1. monoclinic HfO<sub>2</sub> [P2<sub>1</sub>/c, monoclinic], strontium atom occupying a hafnium lattice site complexed with a niobium atom occupying a hafnium lattice site, charge 0, spin 1/2, about C1 symmetry, nucleus: O with 2 Hf at 2.03 to 2.09 Å, 1 O at 2.08 Å and 1 Sr at 2.37 Å, with the most spin: hybrid DFT (HSE06) (remark: this charge is never the stable one) local p-channel spin population (PAW-sphere projection) 0.469 electrons